Computed values

Formula, System, Theory, Remark, Result
the reaction Mo((CH3)3CN)2Cl2* + AlH3* → Mo((CH3)3CN)2Cl* + AlH3Cl* on Mo(110), -, RPBE//rev-vdW-DF2, this method puts whole depositions too far uphill; a bond is so stretched that an adsorbate may be little more than its pieces, "energy change of the surface reaction, each species adsorbed on its own 0.12 eV"
"Ru (0001), bare", "reaction SiMe2(NMe2)2 → C6H17N2Si* + H* (by C-H scission; SiMe2(NMe2)2 = bis(dimethylamino)dimethylsilane), 1.01 nm² cell", RPBE//r2SCAN+rVV10, not checked against measurements, "energy change from isolated reactants to adsorbed products, surface annealed 0.52 eV"